| Crystal | Symmetry | System | observed | Theory | Remark | Result |
|---|---|---|---|---|---|---|
| Sr₂Pa₃Hf₅N₁₀ | No. 12 | - | - | r²SCAN | - | volume 13.5 Å³/atom |
| ruthenium monosilicide | No. 62 | - | RuSi (phase not stated): formation enthalpy = -0.347 eV/atom (298 K) | GGA-PBEsol | - | formation energy -0.61 eV/atom |
| ZnScGaTiO₆ | No. 2 | - | - | r²SCAN | without LO-TO splitting | highest zone-center phonon 747 cm-1 |
| Nd3WO6(BO3) | P63 | (11-20) surface | - | HSE06, with the vacuum from r2SCAN | 4f levels left out | ionisation energy by HSE06 at the most stable face 6.12 eV |
| CaPd₂Ga₂ | No. 139 | (105) face | - | GGA-PBEsol | - | work function 3.63 eV |
| Sr₃Al₂F₁₂ | No. 230 | - | - | r²SCAN | - | bulk modulus 54 GPa |
| Ca₃Hf₅C₅O₃ | No. 129 | - | - | r²SCAN | - | density 9.00 g/cm³; energy above competing phases 39 meV/atom; cohesive energy 7.14 eV/atom; states at Fermi level 0.07 per eV per atom |
| CsInS2 | I4/mcm | - | - | r2SCAN+rVV10 | - | bulk modulus 27 GPa |
| RbK₃Lu₃HfO₇N | No. 26 | - | - | HSE | - | calculated band gap 3.95 eV |
| monoclinic GaAlO₃ | No. 12 | - | - | derived from a search for surface states (r2SCAN) | - | share of the crystal's semilocal gap that the face keeps 98 % |
| ScW₂Mo | No. 216 | (210) face | - | r²SCAN | - | surface energy 2.40 J/m2 |
| Ba2NiPtO6 | P21/m | - | - | r2SCAN+U | - | formation energy -1.84 eV/atom |
| BaYSc₄Te₈ | No. 10 | - | - | r²SCAN | - | surface energy of the lowest termination of the easiest face 0.32 J/m²; work function of the lowest termination of the easiest face 4.35 eV |
| dolomite (calcium magnesium dicarbonate) | - | - | formation enthalpy = -2324.5 kJ/mol (dolomite, 298 K) | r2SCAN+U | - | formation energy -2.42 eV/atom |
| AgSn3Te4 | Pm-3m | (310) surface | - | r²SCAN | perhaps lowered by a distortion | surface energy 0.26 J/m2 |
| Ca4P2O | I4/mmm | - | - | r²SCAN | - | formation energy -1.91 eV/atom |